{"formula": "LaHf", "sg": "Pm-3m, No. 221", "xc": "vdW-DF3-opt2", "remark": "doubtful", "D(E) averaged from about 0.2 eV below to about 0.2 eV above E_F [states/eV per atom]": 1.346, "average Fermi velocity [10⁵ m/s]": 3.040}